Calculated properties

Crystal, Symmetry, Case, Theory, Remark, Effective mass of electrons [m0]
Br6SrTh, "Pmma, no. 51", "two-dimensional structure, 2-layer", rVV10, doubtful, 8.94
Cd2P2Ra, "I4/mmm, no. 139", -, r2SCAN meta-GGA, -, 0.29